Computed values

[DFT (r2SCAN)] interstitial F at the (211) twin boundary in θ-CuAl2, one solute atom per 0.74 nm² (remark: not checked against measurements): segregation energy from an interstitial site in bulk CuAl2 (negative if bound) (most stable site) = -0.47 eV
[DFT (PBEsol)] interstitial N at the metastable form of the coincidence interface of Al-terminated θ-CuAl2(001) with Ta-terminated WC-type TaN(0001), one solute atom per 1.08 nm², matched at 3:15 surface cells, rotated by 15°, TaN strained by 0.1% and -3.7% (remark: not checked against measurements; an idealized interface, with no sites tried inside the TaN; the clean interface may be only metastable): segregation energy from an interstitial site in bulk CuAl2 (negative if bound) (most stable site) = -0.40 eV
[DFT (r2SCAN)] interstitial O at the coincidence interface of Al-terminated θ-CuAl2(001) with O-terminated α-quartz SiO2(0001), one solute atom per 1.08 nm², matched at 3:5 surface cells, rotated by 15°, SiO2 strained by 3.5% and -0.4% (remark: not checked against measurements; an idealized interface, with no sites tried inside the SiO2; the partner has distorted): segregation energy from an interstitial site in bulk CuAl2 (negative if bound) (most stable site) = -1.08 eV